Calculated properties

We ran HSE06 on Y2ZrN3 (I4/mmm) and found that its energy of formation is -1.83 eV/atom.
We ran PBEsol on Ba2SrCaTe4 (P2/m) and found that its energy of formation is -1.73 eV/atom.
When MgPd2Ag3 (P6/mmm) is calculated with HSE06, the energy of formation is -0.14 eV/atom.
We ran rVV10 on LuScO2BrCl (Pmm2) and found that its energy of formation is -3.09 eV/atom.
When Y3PdHg2 (P-3m1) is calculated with r2SCAN, the energy of formation is -0.69 eV/atom.
We ran r2SCAN on InSe (I4/mcm) and found that its energy of formation is -0.57 eV/atom. In experiments on InSe (phase not stated), the formation enthalpy is -118 kJ/mol, or -0.6115 eV/atom (powder, 298.15 K, uncertainty 13 kJ/mol, auxiliary data not documented, oxygen combustion calorimetry).
When MgSe2 (C2/m) is calculated with r2SCAN (remark: doubtful: it relaxed to a cell whose proportions differ from the given one's by over 8%), the energy of formation is -0.88 eV/atom.
We ran vdW-DF3-opt2 on InGa2P2As (I-4m2) (remark: doubtful: it includes the strain energy of another functional's geometry) and found that its energy of formation is -0.29 eV/atom.
When HgMg4S5 (I-4m2) is calculated with r2SCAN, the energy of formation is -1.37 eV/atom.
When RuIr2Ag (P3m1) is calculated with MS2 (remark: doubtful: it includes the strain energy of another functional's geometry), the energy of formation is 0.24 eV/atom.
When KRb3Sr4Bi2As2 (Imm2) is calculated with optPBE-vdW, the energy of formation is -0.79 eV/atom.
When La2PtCu (Amm2) is calculated with PBEsol, the energy of formation is -0.62 eV/atom.